Simulation summary

r²SCAN gives an O atom (bonded to 1 In, 1 Ga and 1 Zn; 3.28 Å from the defect) at interstitial H (charge -1; as H on metal; nearest metals Ga at 1.6 Å, Zn at 2.4 Å, Ga at 3.3 Å, Zn at 3.4 Å and Zn at 3.5 Å) in amorphous InGaZnO4 of low density (4.75 g/cm³) (remark: such values missed their lab check; a learned potential made the glass; usually not the lowest form at this charge) a ¹⁷O quadrupole coupling constant (C_Q) of 4.16 MHz and a η (EFG) of 0.29.